Computed values

crystal; symmetry; method; result
B6 Fe21 V2; Fm-3m; DFT (r2SCAN); "nearest neighbours (Fe–B) 2.11 Å; nearest neighbours (Fe–Fe) 2.36 Å; nearest neighbours (V–Fe) 2.43 Å"
Ba5 In1; P4/mmm; DFT (r2SCAN); electrons outside the atoms per formula unit 0.10
Ce1 Cl8 Cu1 Li2; P-1; r²SCAN+rVV10; formation energy -1.80 eV/atom
B1 In1 Nb2; R-3m; DFT (r2SCAN); "permittivity at 633 nm (ε1) 6.5; permittivity at 633 nm (ε2) 20"